When La2Zr2O7 (#227) is calculated with GGA-PBEsol, the PBEsol temperature derivative of pressure at constant volume and 300 K is 5.11 MPa/K. When SrGa2B2O7 (Cmcm) is calculated with GGA-PBEsol, the PBEsol temperature derivative of pressure at constant volume and 300 K is 1.98 MPa/K.